Calculated properties

r²SCAN gives an In atom (neighbours O at 2.10, 2.15, 2.18, 2.26 and 2.30 Å; H at 1.86 Å; nearest metal Ga at 3.00 Å; 1.86 Å from the defect) at interstitial H (charge -1; as H on metal; nearest metals In at 1.9 Å, In at 2.1 Å, Ga at 3.1 Å, Ga at 3.1 Å and Zn at 3.4 Å) in low-density amorphous InGaZnO4 (5.24 g/cm³) (remark: not checked against measurements; a learned potential made the glass; usually not the lowest form at this charge; without the cell's charged background, about 0.2 eV higher per unit of positive charge; with the core hole its sign may differ) an initial-state In 1s binding-energy shift (relative to its element's mean in the defect-free film) of -0.50 eV and an initial-state In 1s binding-energy shift (relative to the same atom without the defect) of -0.60 eV.